Calculated properties

Cu at the symmetric (10-13)[1-210] tilt GB in Ru (hcp), Ru-site substitution, solute areal density 4.5 nm⁻² by r2SCAN + Landauer transport (remark: this method missed its lab check on pure metals' clean boundaries; may not be converged) → increase in resistance-area product over the clean boundary 0.173 fΩ m², Sharvin-corrected specific resistance 0.492 fΩ m², average electron reflection coefficient 46.4 %, Landauer G/A 0.9437 ×10¹⁵ S/m²
Cl solute at the Σ19(116)[1-10] symmetric tilt GB in bcc Mo, interstitial dopant, areal concentration 3.27×10¹⁸ m⁻² by LAK + Landauer transport (remark: the same calculation in r2SCAN missed its lab check on pure metals' clean boundaries; the solute changed the boundary's structure; may not be converged) → increase in resistance-area product over the clean boundary 0.542 fΩ m², Sharvin-corrected specific resistance 1.44 fΩ m², average electron reflection coefficient 63.2 %, Landauer G/A 0.4395 ×10¹⁵ S/m²
Mn-doped Σ13 (431)[-111] symmetric tilt GB in fcc Cu, Cu-site substitution, solute areal density 1.02 nm⁻² by PBEsol + Landauer transport (remark: the same calculation in r2SCAN missed its lab check on pure metals' clean boundaries; the functionals differ widely on the added resistance; what a magnetic solute adds depends strongly on the functional; may not be converged) → increase in resistance-area product over the clean boundary 0.029 fΩ m², Sharvin-corrected specific resistance 0.170 fΩ m², average electron reflection coefficient 16.4 %, Landauer G/A 0.9675 ×10¹⁵ S/m²